Computed values

compound, theory, "shortest Al-Mo distance (adsorbate Al, surface Mo) [angstrom]", "shortest F-Mo distance (adsorbate F, surface Mo) [angstrom]", longest intra-adsorbate Al-F bond length [angstrom]
AlF2 adsorbed on Mo(110), rev-vdW-DF2, 2.62, 2.25, 1.76